{"compound": "a 2-atom Ir cluster on α-cristobalite SiO2(101) with 2.4 OSiMe3 and 2.4 OH per nm²", "system": "lowest flat-lying form", "method": "r2SCAN+rVV10", "remark": "may include a change of the surface itself; an atom lies within the surface", "shortest Ir-Ir internuclear distance in the cluster [Å]": 2.23, "shortest distance to a surface H atom [Å]": 2.24, "net Bader charge of the cluster [e]": 0.04, "ms of the cluster (Hirshfeld, net) [μ_B]": 3.8, "adhesion energy relative to the free cluster frozen in its supported geometry (positive = bound) [eV]": 1.62}
{"compound": "non-crystalline InGaZnO4 formed by cooling at 270 kelvin per picosecond", "system": "In atom (bonded to 6 O; 2.29 Å from the defect) at an O vacancy (charge +2; the missing O was bonded to 1 In, 1 Ga and 2 Zn; nearest metals Zn at 1.6 Å, In at 2.3 Å, Zn at 2.3 Å, Ga at 2.7 Å and In at 3.4 Å)", "method": "HSE06 on r2SCAN geometries", "remark": "such values missed their lab check, which had only other elements; a learned potential made the glass", "¹¹⁵In C_Q [MHz]": -89}